Calculated properties

According to the relaxation of a second structure type (r2SCAN+rVV10), zinc-blende MgSe (F-43m) has a computed Kohn–Sham gap of the NaCl-type polymorph relative to the original structure of -0.84 eV and a volume change on transformation to the rock-salt structure of -22.1 %.
At the the relaxation of a second structure type (r2SCAN+rVV10) level, zinc-blende LiI shows a computed Kohn–Sham gap of the NaCl-type polymorph relative to the original structure of 0.00 eV and a volume change on transformation to the rock-salt structure of -17.2 %.